Compound, Space group, Theory, Remark, ΔH_mix relative to SrZrO₃ (Pmc21) and SrHfO₃ (Pmc21) [meV atom⁻¹]
Sr2HfZrO6, P4/m, r²SCAN, doubtful: the cell and its end members may not have kept one structure, 0.808